[DFT-r2SCAN] interstitial oxygen in amorphous indium gallium zinc oxide (In:Ga:Zn = 2:1:1), at a site where it rests at charge 0 as a peroxide ion, with O bonded to In at 2.25 Å, In at 2.34 Å, and O bonded to In at 2.23 Å, In at 2.29 Å, In at 2.30 Å (remark: a learned potential made the glass; not checked against measurements, and a related check on crystals missed; a single hole may be bound too weakly; one site in one model; a lower form of another sort isn't counted): trap depth E_c − E_t (0/-) = 0.26 eV, trap depth E_c − E_t (-/2-) = 0.85 eV, trap level E_t − E_v (0/-) = 0.78 eV, trap level E_t − E_v (-/2-) = 0.19 eV